Simulation summary

free-standing (101) slab of tetragonal (P42/nmc) HfO2 with 3 cation layers, indices based on a 3.6 × 3.6 × 5.2 Å unit cell, F substituted for 4 O per 45 Å² on each face, 2 F per O removed by one-shot HSE06 on r²SCAN+rVV10 orbitals and geometries (remark: not checked against measurements) => relative energy of the parent bulk polymorph, referenced to bulk monoclinic P21/c 155.5 meV per cation
CaZrO3 perovskite, orthorhombic Pnma, zero stress by r²SCAN+rVV10 (remark: not checked against measurements) => shortest pseudocubic lattice constant 3.995 Å, middle pseudocubic lattice constant 4.003 Å, longest pseudocubic lattice constant 4.003 Å, formula unit volume V_fu 63.97 Å^3, largest atomic shift from an ideal position 0.65 Å
gaseous Ga(NHMe)3 by PBE0-D3(BJ) => d(Ga-N), centre to ligand 1.810 Å, IAO partial charge of the central Ga atom 1.00 e, Q_Bader of the central Ga 1.68 e
a single Pt adatom on bare θ-TaN(0001), ending in Ta by RPBE (remark: the same calculation in r2SCAN+rVV10 missed its lab check on metal adatoms) => adsorption energy referenced to the isolated gas-phase atom (negative if bound) -6.492 eV
amorphous Ga2O3, Ga atom (bonded to 4 O; 3.37 Å from the defect) at interstitial H (charge -1; as H on metal; nearest metals Ga at 1.5 Å, Ga at 2.9 Å, Ga at 2.9 Å, Ga at 3.0 Å and Ga at 3.0 Å) by LAK on r²SCAN geometries (remark: such values missed their lab check; a learned potential made the glass; usually not the lowest form at this charge; includes a lasting rearrangement of the glass) => C_Q(⁷¹Ga) -21.7 MHz
initially clean Al(111) after adsorption of 1.2 I atoms per nm², lateral cell area of 0.83 nm² by r²SCAN+rVV10 => mean net atomic charge (Bader) of added I with 2 Al neighbors -0.69 e, mean I-Al bond length for added iodine bonded to 2 Al 2.901 Å
B-O bond breaking by H2O in the water-solvated B(OH)2-OB(OH)2 cluster model of B2O3, +3 explicit H2O, pure H2O, associative by r²SCAN-D4/SMD//B3LYP-D4 (remark: this method missed its lab check) => Gibbs energy ΔG of the post-reactive complex relative to the reactants at infinite separation (25 °C) -0.5 kJ/mol
amorphous Cu80Si20, melt-quenched by r²SCAN on PBEsol geometries (remark: a learned potential made the glass) => Fermi-level density of states 0.24 states/(eV atom)
bare Ru(0001), C atom (in C8H8O2Ru; bonded to H, 2 C and Ru; one of 4 alike) of reacted tricarbonyl(1,3-cyclohexadiene)ruthenium (split into C8H8O2Ru (on Ru) and CO (on Ru)), coverage 0.99 per nm² by RPBE ΔSCF on r²SCAN+rVV10 geometries (remark: not checked against measurements; other products may be lower; a charge-transfer final state, so the main line may lie higher) => core-level C 1s binding-energy shift (relative to C bonded to H, 2 C and Ru in gaseous Ru(chd)(CO)3, 1.43, 1.51 and 2.22 Å from its heavy neighbours, after adding the adsorbate-free surface's work function) -1.17 eV
gas-phase DEA reaction SOBr + e⁻ → SO + Br⁻ by B2GP-PLYP-D3(BJ)//ωB97X-D3(BJ) (remark: not checked against measurements) => thermodynamic energy threshold E_thr at 0 K -1.54 eV
hydroxylated wurtzite ZnO(10-10), with 3.0 terminal OH, 3.0 bridging OH and 3.0 H2O per nm², surface Zn atom (bonded to 4 O; 1.6 Å below the surface's top heavy atom; one of 8 alike) by r²SCAN ΔSCF on r²SCAN+rVV10 geometries => zinc 2p3/2 core-electron binding energy shift (ΔCEBE) from the same level in the substrate 0.33 eV, initial-state contribution to the Zn 2p3/2 core-level shift relative to the substrate peak 0.04 eV, final-state term of ΔE_B(Zn 2p3/2) relative to the substrate peak 0.29 eV
shorted FeCAP made of (001)-oriented Pca21 Hf0.5Zr0.5O2 and (111)-oriented, carbon-terminated TiC electrodes, 8 cation planes thick, ordered alloy, rock-salt TiC strained to fit the film, single domain, polarization counted from cubic fluorite by TASK on r²SCAN+rVV10 geometries (remark: not checked against measurements; an electrode reconstructed; an interface reacted) => out-of-plane electric field in the film (negative when opposite to the polarization) 1.3 MV/cm